{"formula": "glassy Ga2O3", "case": "Ga atom (neighbours O at 1.86, 1.99, 2.02 and 2.03 Å; nearest metal Ga at 2.92 Å; 1.67 Å from the defect) with the most spin in its sphere at an O vacancy holding one H (charge 0; as H on metal; the missing O was bonded to 3 Ga; nearest metals Ga at 1.5 Å, Ga at 1.7 Å, Ga at 2.7 Å, Ga at 2.8 Å and Ga at 3.4 Å)", "xc": "LAK on r2SCAN geometries", "remark": "not checked against measurements; a learned potential made the glass; the isotropic part lacks core polarization; this form is never the stable one in HSE06", "isotropic ⁶⁹Ga hyperfine coupling [MHz]": 2549, "principal ⁶⁹Ga hyperfine value (smallest in size) [MHz]": 2475, "principal ⁶⁹Ga hyperfine value (middle in size) [MHz]": 2478, "principal ⁶⁹Ga hyperfine value (largest in size) [MHz]": 2692}
{"formula": "amorphous In-Ga-Zn-O (In:Ga:Zn = 2:3:1)", "case": "metal with the most spin at an O vacancy holding one H (charge 0; with one electron trapped on metals)", "xc": "DFT (r2SCAN)", "remark": "not checked against measurements; a learned potential made the glass; this method's Ga and In couplings were 30 to 70% too small in two measured radicals; the isotropic part lacks core polarization; such forms are almost never the stable ones; some sites may ionize in a larger cell; some sites have a separate and much higher structure than the next lower charge's", "isotropic ⁶⁹Ga hyperfine coupling (mean over 13 sites where that is Ga) [MHz]": 2071, "isotropic ⁶⁹Ga hyperfine coupling (lowest of 13 sites where that is Ga) [MHz]": 894, "isotropic ⁶⁹Ga hyperfine coupling (highest of 13 sites where that is Ga) [MHz]": 3389, "scatter (1σ) of the isotropic ⁶⁹Ga hyperfine coupling (over 13 sites where that is Ga) [MHz]": 897}